When the F–Hf complex (F(O)–Hf(Si)) in α-quartz silica (charge 0, spin 1/2, about C1 symmetry, nucleus: Si with 3 O at 1.61 to 1.62 Å, with the most spin) is calculated with PBEsol on HSE06 geometries (remark: this charge is never the stable one), the site spin magnetisation (Voronoi-cell integration) is 0.444 electrons. We ran LAK on r²SCAN geometries on a Ga atom (bonded to 4 O; 3.96 Å from the defect) at an O vacancy (charge +2; the missing O was bonded to 3 Ga; nearest metals Ga at 2.1 Å, Ga at 2.3 Å, Ga at 2.7 Å, Ga at 2.7 Å and Ga at 3.8 Å) in a-InGaO (In:Ga = 1:5) (remark: such values missed their lab check; a learned potential made the glass) and found that its C_Q(⁷¹Ga) is 31.9 MHz.